DFT results

| crystal | symmetry | case | functional | result |
|---|---|---|---|---|
| AlNTi2 | No. 194 | interstitial carbon diffusion, at rest C takes a site of N and pushes that atom out, at the highest saddle for diffusion in three dimensions, C next to 1 N | r2SCAN | vibrational quantum of C for the lower of two modes orthogonal to the reaction coordinate (rigid host) 54 meV; higher vibrational energy ħω of C perpendicular to the migration path (host atoms fixed) 117 meV |
| Al3Ru2 | No. 139 | C trapped at a vacancy of Ru, C next to 4 Ru and 1 Al, one Al atom moved from its own site to a site of Ru | r2SCAN | C vibrational energy ħω (lowest of three modes, frozen host lattice) 64 meV; second-lowest of the three local vibrational mode energies of C (host atoms fixed) 66 meV; highest vibrational mode energy ħω of C (host atoms fixed) 66 meV |
| Ag | No. 225 | interstitial carbon diffusion, at the highest saddle for diffusion in three dimensions, C next to 4 Ag | r2SCAN | vibrational quantum of C for the lower of two modes orthogonal to the reaction coordinate (rigid host) 26 meV; higher vibrational energy ħω of C perpendicular to the migration path (host atoms fixed) 86 meV |